gas-phase reaction GaH2(OSiMe3) → GaH + SiMe3(OH) by PBE0-D3(BJ) (remark: not checked against measurements) → one-step enthalpy of the transition state relative to the reactants at 298 K 227.1 kJ mol⁻¹, Δ‡S (one step, 298 K, 1 bar) 12 J/(mol K)
ferroelectric orthorhombic hafnium dioxide, point defect Si_Hf, ground-state structure at each charge state q by r2SCAN meta-GGA (remark: the supercell may bias an open shell's anisotropy; not checked against measurements) → lowest principal value of the defect elastic dipole, q = +1, Fermi energy at the valence-band maximum (expansion positive) -11.7 eV, intermediate principal value of the elastic dipole tensor (positive = expansive) for charge state +1, Fermi level at the VBM -3.5 eV, maximum eigenvalue of the elastic dipole tensor P_ij for q = +1 and E_F = E_VBM (positive = expansive) 4.1 eV
the reaction Ti(CH3CH(CH3)O)4(NH2)* + H* → Ti(CH3CH(CH3)O)3(NH2)* + CH3CH(CH3)OH* on N/Ti-terminated TiN(100) by rev-vdW-DF2 (remark: the saddle is only one stage's, and another may be higher; the barrier may be too low, as DFT didn't follow the whole path; DFT didn't follow the whole path) → Ti-O bond length in the transition state (breaking bond) 2.94 Å, d_TS(O-H), forming bond 0.99 Å, transition-state imaginary-mode wavenumber with immobile slab atoms, sign dropped 158 1/cm, net QTAIM charge on the adsorbate in the transition state -0.51 e, ZPE correction to the forward barrier 0.12 eV
the gas-phase reaction SbH2(vinyl) → SbH3 + C2H2 by PBE0-D3(BJ) (remark: not checked against measurements) → reaction enthalpy change, ΔH_rxn (298 K) 167.8 kJ mol⁻¹, reaction entropy at 298 K and 1 bar 127 J/(mol K)
a-HfO2/a-SiO2 between TiN(001) electrodes with 1.7 extra O atoms per nm², O atom (bonded to 2 Si at 1.60 to 1.63 Å with an angle of 156°; 2.5 Å from the defect's centre; 4.5 Å into the amorphous SiO2 from the electrode's outer plane) at F on O's site (2.1 Å into the amorphous SiO2 from the electrode's outer plane) in a stack by PBEsol ΔSCF on r2SCAN geometries (remark: atoms' shifts narrowly missed their lab check; one small model of the interface; the shift's zero is unsure by a few tenths of an eV; includes this model's interface dipole) → ΔE_B(O 1s) relative to the mean E_B 3 to 5.5 Å from the metal in amorphous HfO2 without the defect 1.78 eV, O 1s ΔBE, initial-state part (ref. mean line 3–5.5 Å from the metal in defect-free a-HfO2) 0.18 eV, O 1s core-level shift due to final-state effects, taking as reference the mean line 3 to 5.5 Å from the metal in the defect-free amorphous HfO2 layer 1.60 eV
(10-10) face of beta-Si3N4, initially unpassivated, after 0.8 N per square nanometer are each substituted with 3 F, 1.32 nm² slab cell by RPBE//r2SCAN+rVV10 (remark: a rebuilt layer, which a real surface needn't reach) → vacuum level offset between the modified and unmodified surfaces (modified minus unmodified), referenced to the bulk-like region of the slab 0.19 eV
Si dangling bond with back-bonds to two Si and one Ge near the interface between the HfO2/SiO2 bilayer and Si0.75Ge0.25(001) pseudomorphic to Si, 0.4 Å into the Si0.75Ge0.25 from interface 1, the upper (001) face of Si0.75Ge0.25 against SiO2, total charge 0, reaction: Si• + H2O → Si-OH + H by r2SCAN meta-GGA (remark: one path at one site in one model; the released atom ends up bonded, not free; an end point may not be fully relaxed; the start differs between HSE06 and r2SCAN; not checked against measurements) → forward reaction barrier 0.91 eV
pristine Mo(110), surface Mo atom (bonded to 10 Mo, and to 2 Cl of the adsorbate; 0.1 Å above the adsorbate-free surface's top heavy atom) beside the adsorbed product of the step MoCl5 → MoCl4* + Cl*, surface coverage 0.89 nm⁻² by r2SCAN on r2SCAN+rVV10 geometries (remark: the product may have lower forms) → net Bader charge of the molybdenum atom in the ground state 0.21 e, Bader charge on core-ionised Mo, counting the hole's positive charge -0.20 e
L12 ZrIr3, r2SCAN-relaxed structure by HSE06 hybrid DFT → G/A (ballistic) across (001) 0.796 ×10¹⁵ S/m², G/A (ballistic) across (110) 0.784 ×10¹⁵ S/m², G/A (ballistic) across (111) 0.808 ×10¹⁵ S/m²
thermal ALD of NiSi on Ni/Si-terminated NiSi(111) from NiCp(NO), then SiH4, then H2, doses: 10 Pa for 2 s then 100 Pa for 10 s then 100 Pa for 10 s, with 5 s purges by a mean-field microkinetic model on r2SCAN+rVV10//rev-vdW-DF2 (worse than guessing on published processes) (remark: this model missed its lab check; the model has no sink for the precursor's carbon, so any that stays limits growth; saturation is unsure, as dense layers rebuild the surface; no growth of NiSi, with solid SiO2 favoured; that may be false, as this functional puts deposition too far uphill; not yet steady) → net Ni GPC at 200 °C 0.032 atoms/nm², net Si GPC at 200 °C 0.037 atoms/nm²
gaseous RuS3⁺, doublet, rearranged, cation of: ruthenium trisulfide by ωB97X-D3(BJ) → Hirshfeld atomic charge of Ru 0.54 e, least positive Hirshfeld partial charge among the sulfur atoms 0.08 e, most positive stockholder (Hirshfeld) charge of any S atom 0.19 e, Hirshfeld spin population on the Ru atom 1.12, lowest Hirshfeld spin population on a single S atom -0.47, highest Hirshfeld atomic spin density on any S atom 0.81
cubic TaC (tantalum(IV) carbide) (Fm-3m, cubic), fluorine atoms randomly occupying carbon lattice sites, concentration 6% on the carbon sublattice, 2.9 per 100 sites overall by DFT (PBEsol) → closest F···F contact 2.45 Å, smallest separation between any fluorine atom and its nearest carbon neighbour 2.77 Å, smallest separation between any fluorine atom and its nearest tantalum neighbour 2.13 Å, closest C···C contact 3.03 Å, smallest separation between any carbon atom and its nearest tantalum neighbour 2.02 Å, closest Ta···Ta contact 2.86 Å
gas-phase dissociation Mo(iPr)F5⁺ (in loosely held pieces) → Mo(iPr)F4⁺ (as loosely held pieces) + F by ωB97M-V//ωB97X-D3(BJ) (remark: not checked against measurements; a ground state's spin is unsure; DFT may falsely share the charge between the ion's pieces) → reaction energy for dissociation at 0 K 4.05 eV
cubic CoSi2 (cobalt disilicide) (Fm-3m, cubic), point defect Rh_Co by LAK + defect scattering theory (remark: not checked against measurements) → specific residual resistivity (dilute limit) 4.54 μΩ cm per at.%
H interstitial in amorphous In-Ga-Zn-O (In:Ga:Zn = 2:3:1), 174-atom supercell, sample 5, E_F at the CBM, referenced to ½H2 by HSE06 hybrid DFT (remark: a learned potential made the glass; not checked against measurements) → E_form (q = +1, most stable site) -1.09 eV, energy of formation at the most favourable site (charge -1, only the hydride included at -1) 0.65 eV
methyl-terminated OSG (SiCOH) with Me/Si = 1.0 (Si22C22O33H66 cell), one HCl molecule by rev-vdW-DF2 on r2SCAN+rVV10 geometries (remark: not checked against measurements; the glass is a bond-switching model; in some cells a lower path may be missing, or the top is approximate, as no saddle converged, or one of the path's saddles is unconfirmed, so the barrier may be too low) → median activation energy of permeability for 5 model cells (peak of the lowest-barrier path across the glass, gas-phase reference) 0.11 eV, median percolation barrier for diffusion through 5 glass cells, each measured from its deepest site 0.56 eV